Formula; Case; Functional; Remark; Result
a stack of pseudomorphic In0.5Ga0.5P on GaAs(001); interface 1; HSE06 hybrid DFT; "the alloy is an ordered stand-in; not checked against measurements"; conduction band offset (CBM of In0.5Ga0.5P less that of GaAs) 0.16 eV
van der Waals heterostructure of monolayer MoS2 on polar monolayer Ga2S3 (α-In2Se3 structure); 30°-twisted 2×2-on-√3×√3 heterostructure, misfit strain in the polar layer, its tetrahedral side in contact, its dipole directed toward MoS2; HSE06 on r2SCAN+rVV10 geometries; not checked against measurements; "CB offset of MoS2 measured from the polar layer's CB edge -0.780 eV; conduction-band minimum (CBM) energy of MoS2, with the vacuum level below the polar layer set to zero -5.763 eV"